Calculated properties

Formula  System  Method  Remark  Reaction barrier measured from the adsorbed initial state [eV]  Maximum energy increase from any state to any later state along the reaction path, counting desorption [eV]
OH-terminated SiO₂(101) (α-cristobalite, single silanols, 4.9 OH nm⁻²)  etch step (*O)3Si(SH) + HCl(g) → (*O)3SiCl + H2S(g) (HCl replacing SH), 1.63 nm² cell  HSE06-D3(BJ)//r2SCAN+rVV10 with a CCSD(T) cluster correction  r2SCAN+rVV10 missed its lab check on barriers; a higher saddle may lie on the way; a lower path may exist; the saddle covers only a later part of the step  1.51  1.51